First-principles data

formula & symmetry & case & functional & remark & highest-frequency Γ mode without LO–TO splitting [1/cm] \\
\hline
monoclinic Mn$_3$Ni$_7$ & C2/m & - & MEAM (force field) & not the ground state; without LO-TO splitting & 305 \\
rhombohedral HgZnSSe & R3m & biaxially strained by +3% in the (0001) plane, cell otherwise fixed & Stillinger-Weber (force field) & without LO-TO splitting & 398 \\
Co3As & Pm-3n & - & SevenNet-0 (machine-learned potential) & without LO-TO splitting & 303 \\
orthorhombic Ti$_6$TaAl$_5$ & Cmmm & - & DFT (PBEsol) & without LO-TO splitting & 363 \\
Au4NiGa & Cmmm & - & MACE-MPA-0 (machine-learned potential) & without LO-TO splitting & 165 \\
trigonal CoAu$_3$Ta$_4$ & P-3m1 & - & DFT-LDA & without LO-TO splitting & 232 \\
rhombohedral CsHgN$_3$O$_6$ & R3 & - & MACE-MPA-0 (machine-learned potential) & without LO-TO splitting & 1413 \\
cubic strontium boride (SrB$_6$) & Pm-3m & - & PET-OMat-S (machine-learned potential) & without LO-TO splitting & 1188 \\
rhombohedral Ga$_2$Al$_5$As$_2$Sb$_5$ & R3m & - & PET-OMat-S (machine-learned potential) & without LO-TO splitting & 349 \\
Mn2B2Ga & Cmmm & - & PET-OMat-S (machine-learned potential) & without LO-TO splitting & 893 \\
Mn2Ir4GaAl & P4/mmm & - & DFT (PBEsol) & without LO-TO splitting & 351 \\
hexagonal Pt$_2$PbGe$_2$ & P6$_3$/mmc & - & HSE06 hybrid DFT & without LO-TO splitting & 200 \\
tetragonal WZnSi$_2$ & I-4m2 & - & r2SCAN meta-GGA & without LO-TO splitting & 288 \\
Au2Ag3 & R-3m & - & SevenNet-l3i5 (machine-learned potential) & without LO-TO splitting & 144 \\
tetragonal LaY$_2$O$_4$I & P4/mmm & - & DFT (PBEsol) & without LO-TO splitting & 522 \\
rhombohedral Ca$_2$TiBiO$_6$ & R3 & - & MACE-MPA-0 (machine-learned potential) & without LO-TO splitting & 652 \\